Calculated properties

r²SCAN predicts that lanthanum platinum copper germanide (La2PtCuGe2) [P-6m2] has a phonon-limited in-plane resistivity ρ_ab at 300 K of 43.80 μΩ cm, a phonon-limited resistivity along the c axis at 300 K of 891.5 μΩ cm, an electron-phonon coupling constant λ of 0.637 and an electron mean free path at 300 K of 5.158 nm.

r²SCAN predicts that intermetallic Zr3NbZn2 [P4/mmm] has a phonon-limited in-plane resistivity ρ_ab at 300 K of 43.61 μΩ cm, a phonon-limited resistivity along the c axis at 300 K of 130.4 μΩ cm, an electron-phonon coupling constant λ of 0.937 and an electron mean free path at 300 K of 2.144 nm.

r²SCAN gives intermetallic RuCuAl4 [R-3m] a phonon-limited in-plane resistivity ρ_ab at 300 K of 14.87 μΩ cm, a phonon-limited resistivity along the c axis at 300 K of 40.06 μΩ cm, an electron-phonon coupling constant λ of 0.535 and an electron mean free path at 300 K of 7.390 nm.

r²SCAN gives intermetallic BaAgGaSn2 [I4mm] a phonon-limited in-plane resistivity ρ_ab at 300 K of 17.83 μΩ cm, a phonon-limited resistivity along the c axis at 300 K of 54.12 μΩ cm, an electron-phonon coupling constant λ of 0.520 and an electron mean free path at 300 K of 7.683 nm.